Q: What does r2SCAN ΔSCF on r2SCAN+rVV10 geometries give for a surface Zn atom (bonded to 3 O, and to N of the adsorbate; 1.1 Å below the adsorbate-free surface's top heavy atom) beside reacted ZrCp(NMe2)3 (split into C9H17N2Zr (on O and Zn) and C2H6N (on Ga)) on bare amorphous InGaZnO4 (coverage 0.86 per nm²) (remark: its lab check passed, but had no case like this; one small patch, and a learned potential made the glass; its calibration, in a metal, may not carry over; other products may be lower)?
A: The binding energy Eb of the zinc 2p3/2 level with respect to the vacuum level of the surface without adsorbates (calibrated to one measured line) is 1027.49 eV.

Q: What does r2SCAN ΔSCF on r2SCAN+rVV10 geometries give for a surface Zn atom (bonded to 4 O; 1.2 Å below the adsorbate-free surface's top heavy atom; one of 3 alike) beside the adsorbed product of the step O-H* + WF6 → O-WF5* + HF on hydroxylated (0001) surface of wurtzite ZnO with 5.6 bridging OH groups per nm² (surface concentration Γ = 0.92 nm⁻²) (remark: its lab check passed, but had no case like this; the slab has an unscreened polarization field; the slab's own field lowers the top's lines by roughly 0.2 eV against the substrate's; its calibration, in a metal, may not carry over; the product may have lower forms)?
A: The binding energy Eb of the zinc 2p3/2 level with respect to the vacuum level of the surface without adsorbates (calibrated to one measured line) is 1024.62 eV.